DFT results

formula	system	functional	remark	net unpaired spin inside the atomic Voronoi polyhedron [electrons]
elemental silicon	N–Au defect pair (N_Si–Au_Si), charge 0, spin 1, about C3v symmetry, nucleus: Si with 4 Si at 2.34 to 2.36 Å, 3.84 Å from the atom with the most spin, mean of 6 alike	r²SCAN on HSE06 geometries	the ground state is unsure	0.042